Iron on a nickel site at an antiphase domain boundary lying on (110) in cubic nickel monoaluminide (NiAl) [Pm3̄m, no. 221] (shift vector 1/2[11̄1], laterally offset from the ideal fault structure) was studied in RPBE on r2SCAN geometries (remark: not checked against measurements), where its segregation energy (on the site near the fault that is lowest in r2SCAN, but not in this method, negative if bound) equals 0.000 eV. an O vacancy near the interface of HfSiO4 on Si(001) (5.6 Å into the amorphous HfSiO4 from interface 1, the upper (001) face of Si against HfSiO4, at a site bonded to 1 Hf + 1 Si) was studied in r2SCAN (remark: one site in one model; one charge is only metastable; the same calculation in HSE06 missed its lab check), where its transition level above valence band of Si (+1/0) equals -0.46 eV.